Simulation summary

DFT-r2SCAN gives the (100) surface of Ti2Bi (I4/mmm) (4.1 Å film) a DOS within ~0.2 eV of E_F of 1.899 states/eV per atom.
DFT-HSE06 predicts that a CaZnPtGe2(100) slab (#119) (film thickness 6.2 Å) (remark: doubtful) has a DOS within ~0.2 eV of E_F of 0.282 states/eV per atom.
DFT (LDA) gives the (100) surface of Y2ZrAs3 (I4/mmm) (8.0 Å film) a DOS within ~0.2 eV of E_F of 0.399 states/eV per atom.
DFT-PBEsol gives a SrRuSn3(100) slab (#107) (film thickness 4.8 Å) a DOS within ~0.2 eV of E_F of 0.864 states/eV per atom.
DFT-r2SCAN gives a ZrInAl2(100) slab (#119) (film thickness 8.0 Å) (remark: doubtful) a DOS within ~0.2 eV of E_F of 0.519 states/eV per atom.
DFT (LDA) predicts that PdAu2Zn6 (#12) has a DOS within ~0.2 eV of E_F of 0.206 states/eV per atom.
DFT-PBEsol gives a EuRhSi3(100) slab (#107) (film thickness 8.3 Å) a DOS within ~0.2 eV of E_F of 1.109 states/eV per atom, a spin polarization ratio near the Fermi energy of 58.89 % and a maximum site-projected spin moment of 6.724 μ_B.
PBEsol+D3(BJ)-ATM predicts that the (100) surface of Au8Sn (I4/mmm) (8.8 Å film) has a DOS within ~0.2 eV of E_F of 0.314 states/eV per atom.
DFT-PBEsol predicts that a thin (100)-oriented layer of SnAs (~8 Å thick, outermost Sn replaced by Ga) (remark: doubtful) has a DOS within ~0.2 eV of E_F of 0.387 states/eV per atom.
DFT-r2SCAN gives a Cu2InSeS2(010) slab (#9) (film thickness 5.8 Å) a DOS within ~0.2 eV of E_F of 0.835 states/eV per atom.
DFT-HSE06 gives the (101) surface of V5MoMn4 (P4/mmm) (5.6 Å film) a DOS within ~0.2 eV of E_F of 0.601 states/eV per atom.
DFT-HSE06 gives the (100) surface of Sr3BiS4 (I4/mmm) (9.0 Å film) a DOS within ~0.2 eV of E_F of 0.103 states/eV per atom.
DFT-r2SCAN gives the (100) surface of Rh2Pt (I4/mmm) (6.8 Å film) a DOS within ~0.2 eV of E_F of 1.725 states/eV per atom.
SCAN+rVV10 gives ScSbSe (P4/nmm) a DOS within ~0.2 eV of E_F of 0.426 states/eV per atom.
HSE12s gives a Ti4InSnC2(11-20) slab (#187) (film thickness 7.8 Å) a DOS within ~0.2 eV of E_F of 0.455 states/eV per atom.
DFT-HSE06 gives a SrLaAu3(001) slab (#63) (film thickness 4.6 Å) a DOS within ~0.2 eV of E_F of 0.517 states/eV per atom.
optPBE-vdW predicts that CdSnZn2Te4 (C2/m) has a DOS within ~0.2 eV of E_F of 0.172 states/eV per atom.
DFT-HSE06 gives La3Fe2B2N3 (#139) a DOS within ~0.2 eV of E_F of 0.272 states/eV per atom, a spin polarization ratio near the Fermi energy of 25.53 % and a maximum site-projected spin moment of 2.616 μ_B.
HSEsol predicts that a Ti3MoGa2(110) slab (#123) (film thickness 11.3 Å) has a DOS within ~0.2 eV of E_F of 0.547 states/eV per atom.
DFT-HSE06 gives a CaRuAsF(100) slab (#129) (film thickness 8.1 Å) a DOS within ~0.2 eV of E_F of 0.177 states/eV per atom.
r2SCAN+SOC gives a Sr2Pd2Bi3(100) slab (#12) (film thickness 10.6 Å) a DOS within ~0.2 eV of E_F of 0.296 states/eV per atom.
optB88-vdW predicts that a Sc4AuSe3(010) slab (#13) (film thickness 7.7 Å) has a DOS within ~0.2 eV of E_F of 1.074 states/eV per atom.
DFT-HSE06 predicts that the (001) surface of HfTaGe (P4/nmm) (14.8 Å film) has a DOS within ~0.2 eV of E_F of 0.791 states/eV per atom.
DFT-PBEsol gives a thin (100)-oriented layer of TiAu (~14 Å thick, outermost Au replaced by Pt) a DOS within ~0.2 eV of E_F of 1.326 states/eV per atom, a spin polarization ratio near the Fermi energy of 1.73 % and a maximum site-projected spin moment of 0.393 μ_B.